Computed values

Task: estimate the MACE-MPA-0 (machine-learned potential) result for Rb2VSe5 [No. 5] (remark: not the ground state; without LO-TO splitting).
Answer: maximum zone-center phonon frequency (no LO-TO splitting) 369 cm-1

Q: What does PET-OMAD-S (machine-learned potential) give for Sc2PdAg [Fm-3m] (remark: without LO-TO splitting)?
A: The maximum zone-center phonon frequency (no LO-TO splitting) is 234 cm-1.

Q: What does MACE-MPA-0 (machine-learned potential) give for ZrTiPt2Si2 [No. 26] (remark: without LO-TO splitting)?
A: The maximum zone-center phonon frequency (no LO-TO splitting) is 371 cm-1.

Q: What does PET-OMat-S (machine-learned potential) give for Mg2Rh2Si [No. 127] (remark: without LO-TO splitting)?
A: The maximum zone-center phonon frequency (no LO-TO splitting) is 408 cm-1.

Task: estimate the PET-MAD-S 1.6 (machine-learned potential) result for SrAuGa2Sn [No. 44] (remark: without LO-TO splitting).
Answer: maximum zone-center phonon frequency (no LO-TO splitting) 204 cm-1

Q: What does PBEsol give for AgMnSe2 [No. 160] (remark: not the ground state; without LO-TO splitting)?
A: The maximum zone-center phonon frequency (no LO-TO splitting) is 251 cm-1.

Task: estimate the MACE-MPA-0 (machine-learned potential) result for Ta5Ni8 [No. 166] (remark: without LO-TO splitting).
Answer: maximum zone-center phonon frequency (no LO-TO splitting) 328 cm-1

Task: estimate the rVV10 result for Sn3Se3S [P21/m] (remark: without LO-TO splitting).
Answer: maximum zone-center phonon frequency (no LO-TO splitting) 246 cm-1